Simulation summary

CaNTe3 [R-3] by DFT-LDA (remark: doubtful: it includes the strain energy of another functional's geometry) -> formation enthalpy -0.2 eV/atom
CdPbS2 [P4/mmm] by GGA-PBE -> formation enthalpy -0.2 eV/atom
Ag2CuSn [Pmm2] by MACE-MPA-0 (machine-learned potential) -> formation enthalpy 0.0 eV/atom
In2AlAs2Sb [I-4m2] by PET-MAD-S 1.6 (machine-learned potential) -> formation enthalpy -0.4 eV/atom
Ta2Nb2CN3 [Cm] by LAK (remark: doubtful: it includes the strain energy of another functional's geometry) -> formation enthalpy -0.7 eV/atom
Y2PbZrO6 [R32] by optB88-vdW -> formation enthalpy -3.1 eV/atom
ScCuTi2O6 [I-42m] by MACE-MPA-0 (machine-learned potential) -> formation enthalpy -2.7 eV/atom
Ru4Ge3Si [R3] by GGA-PBE -> formation enthalpy -0.3 eV/atom
CaTiO3 [Cmcm] by WC (remark: doubtful: it includes the strain energy of another functional's geometry) -> formation enthalpy -3.4 eV/atom [measured: CaTiO3 (Pnma): formation enthalpy -1660.6 kJ/mol (298 K)]
KFeSe2 [C2/c] by PET-OMat-S (machine-learned potential) -> formation enthalpy -0.7 eV/atom
Pb3ZrHf2O9 [P-3m1] by MACE-MPA-0 (machine-learned potential) -> formation enthalpy -2.7 eV/atom
CoPtCu [I4mm] by MACE-MPA-0 (machine-learned potential) -> formation enthalpy 0.0 eV/atom